Within PBE0-D3(BJ)/SMD//B3LYP-D4, the aqueous cleavage of the Hf-N bond of Hf(NH2)3-NHHf(NH2)3 (a cluster model of a nitrogen-rich nitride of Hf) by H2O2 (keeping its O-O bond) (3 further explicit waters, etchant at 1 mol/L, a path on which the metal first binds the new group) (remark: this method missed its lab check; includes the metal's uptake of water; the metal may hold too few waters; forms with a further bridge, which can be much lower, were left out) is found to have a free energy of the pre-reaction complex with respect to the isolated reactants at 25 °C of -321.3 kJ/mol, a free energy of the Hf–O bond-forming transition state TS1 relative to the isolated reactants at 25 °C of -307.2 kJ/mol, a free-energy difference at 25 °C (first intermediate, with the bond intact and a non-water entering group attached to the metal, minus separated reactants) of -383.7 kJ/mol, a free energy of the second transition state (formation of the Hf–O bond) relative to the isolated reactants at 25 °C of -358.3 kJ/mol, a relative free energy of the bond-intact second intermediate bearing a new non-aqua ligand on the metal (25 °C, sum of isolated reactants set to zero) of -459.4 kJ/mol and a ΔG$_{PC}$ relative to isolated reactants (T = 25 °C) of -424.8 kJ/mol. the aqueous cleavage of the B-O bond of B(OH)2-OPO(OH)2 (a cluster model of borophosphosilicate glass) by HF2⁻ (3 further explicit waters, etchant at 1 mol/L, associative path) was studied in r2SCAN-D4/SMD//B3LYP-D4 (remark: this method missed its lab check), where its free energy of the pre-reaction complex with respect to the isolated reactants at 25 °C equals -43.4 kJ/mol, its Gibbs free energy of the first transition state (B-F bond formation and H transfer) relative to the separated reactants at 25 °C equals -11.6 kJ/mol, its ΔG(INT) vs. separated reactants (adduct, 25 °C) equals -43.5 kJ/mol, its ΔG$_{TS2}$ relative to the free reactants (B-O breaking, T = 25 °C) equals -23.4 kJ/mol and its ΔG$_{PC}$ relative to isolated reactants (T = 25 °C) equals -49.8 kJ/mol. the aqueous cleavage of the Si-N bond of Si(NHSiH3)3-NH2 (a cluster model of silicon nitride) by OH⁻ (3 further explicit waters, etchant at 1 mol/L, associative path) was studied in ωB97M-V/SMD//B3LYP-D4 (remark: this method missed its lab check), where its free energy of the pre-reaction complex with respect to the isolated reactants at 25 °C equals 29.4 kJ/mol, its free energy of the Si–O bond-forming transition state TS1 relative to the isolated reactants at 25 °C equals 53.7 kJ/mol, its relative Gibbs energy of intermediate 1 (adduct, 25 °C, separated reactants = 0) equals 29.8 kJ/mol, its Gibbs free energy of the second transition state (H transfer) relative to the separated reactants at 25 °C equals 33.7 kJ/mol, its G$_{rel}$ of intermediate 2 (adduct, 25 °C, reference: reactants at infinite separation) equals 15.2 kJ/mol and its ΔG$_{PC}$ relative to isolated reactants (T = 25 °C) equals -50.3 kJ/mol. the aqueous reaction of H3PO4 with NbO(OH)2-NHNbO(OH)2 (a model cluster for the oxidised surface of niobium nitride) that breaks the Nb–N bond (3 further explicit waters, etchant at 1 mol/L, a path on which the metal first binds the new group) was studied in ωB97M-V/C-PCM//B3LYP-D4 (remark: this method missed its lab check; includes the metal's uptake of water; the metal may hold too few waters; forms with a further bridge, which can be much lower, were left out), where its free energy of the pre-reaction complex with respect to the isolated reactants at 25 °C equals -20.5 kJ/mol, its free energy of the Nb–O bond-forming transition state TS1 relative to the isolated reactants at 25 °C equals -12.2 kJ/mol, its free-energy difference at 25 °C (first intermediate, with the bond intact and a non-water entering group attached to the metal, minus separated reactants) equals -21.6 kJ/mol, its Gibbs free energy of the second transition state (H transfer) relative to the separated reactants at 25 °C equals -19.7 kJ/mol, its relative free energy of the bond-intact second intermediate bearing a new non-aqua ligand on the metal (25 °C, sum of isolated reactants set to zero) equals -100.0 kJ/mol and its ΔG(isolated reactants → TS3) at 25 °C with the Nb-O bond forming in TS3 equals -73.7 kJ/mol.